Crystal & Symmetry & System & measured & Theory & Calculated band gap [eV] \\
\hline
trigonal In$_2$AlN$_3$ (10$\bar{1}$0) & P$\bar{3}$m1, #164 & 13.6 Å film & - & DFT (PBEsol) & 0.00 \\
monoclinic ordered Zr$_{0.5}$Hf$_{0.5}$S$_{1.5}$Se$_{0.5}$ & Cm, #8 & - & - & TM & 0.70 \\
monoclinic Ti$_3$TaNb (110) & C2/m, #12 & 12.8 Å film & - & HISS & 0.00 \\
rhombohedral MgBe$_2$Zn$_2$S$_5$ & R3m, #160 & - & - & N12-SX & 4.08 \\
Cu3Au-type PtNi$_3$ (111) & - & 6.2 Å film & - & PBEsol+DMFT & 0.00 \\
hexagonal Rb$_2$KAs (0001) & P6$_3$/mmc, #194 & 10.7 Å film & - & HSE12s & 0.49 \\
orthorhombic ZrTiN (100) & Pmn2$_1$, #31 & 6.3 Å film & - & DFT-LDA & 0.00 \\
W2C & P-31m & (11-20) surface, 7.8 Å film & bulk W2C (hexagonal): band gap 0 eV (a metal, no gap) & HSE06 hybrid DFT & 0.00 \\
Ti6Ta2Mo & P-3 & (0001) surface, 5.6 Å film & - & N12 & 0.00 \\
Sc2Pd2Pt2Zn3 & Cm & - & - & DFT (PBEsol) & 0.00 \\
orthorhombic Hf$_2$ZrRu$_3$Co$_3$Al$_3$ & Imm2, #44 & - & - & HSE06 hybrid DFT & 0.61 \\
LiCd2GaSe2S2 & Fmm2 & - & - & r²SCAN-L & 1.81 \\